{"compound": "orthorhombic W-Co-Pd compound WCo4Pd5", "space_group": "Cmmm", "system": "double counting: fixed, bands: r2scan, kelvin: 600", "method": "r2SCAN+DMFT at 600 K with a fixed double counting", "relative DMFT spectral weight of the magnetic ions at the poorer gap edge (taken as 0 for no gap or a gap set by a wide band) [%]": 0.00}
{"compound": "Na2RuF6", "space_group": "P42/mnm", "method": "DFT-r2SCAN", "atomic volume [Å³ per atom]": 14}
{"compound": "tetragonal As1 Fe8 S7", "space_group": "P4mm", "method": "DFT-r2SCAN", "formation energy [eV per atom]": -0.5}
{"compound": "Cu2RuWO6", "space_group": "P1", "method": "DFT-r2SCAN", "remark": "the magnetic order is undecided", "net spin moment [μ_B/atom]": 0.0}
{"compound": "LiBa2Al(BF4)2F6", "space_group": "R3", "method": "DFT-r2SCAN", "density [g cm⁻³]": 3.75, "energy above the convex hull of competing phases [meV per atom]": 8, "cohesive energy [eV per atom]": 5.36}
{"compound": "Cu4O", "space_group": "C2/m", "method": "DFT-r2SCAN", "formation energy [eV per atom]": -0.3}
{"compound": "orthorhombic Zr-Zn-Bi compound ZrZnBi2", "space_group": "Pnma", "method": "r2SCAN+rVV10", "formation energy [eV per atom]": -0.2}
{"compound": "hexagonal Ti-Ni-Sn compound TiNiSn(10-13) surface", "space_group": "P63mc", "system": "spin-restricted", "method": "DFT-r2SCAN", "remark": "may be polar", "specific surface energy [J/m^2]": 1.9}
{"compound": "trigonal F6 Se1 Zn1", "space_group": "P-31c", "method": "r2SCAN+rVV10", "formation energy [eV per atom]": -2.1}
{"compound": "orthorhombic thulium iron carbide Tm2FeC4", "space_group": "Ibam", "method": "PBEsol+DMFT at 600 K with a fixed double counting, paramagnetic", "remark": "4f levels left out; 4f moments left out", "gap in the paramagnetic DMFT spectral function [eV]": 0.0, "DMFT mass enhancement": 1.20, "linear specific-heat coefficient γ (DMFT, per f.u.) [mJ/(mol K²)]": 2.5, "largest equal-time local moment ⟨m_z²⟩^(1/2) from dynamical mean-field theory (DMFT) [μB]": 1.73, "largest PM-state long-lived site magnetic moment along one axis calculated with DMFT [μB]": 0.10}
{"compound": "monoclinic strontium magnesium aluminum nitride Sr2MgAlN3", "space_group": "P21/c", "method": "DFT-r2SCAN", "calculated minimum vertical gap between the valence and conduction bands [eV]": 2.08}
{"compound": "rock-salt LaP", "system": "spin-restricted", "expt.": "LaP (Fm-3m): bulk modulus = 67 GPa", "method": "DFT-r2SCAN", "B0 [GPa]": 76}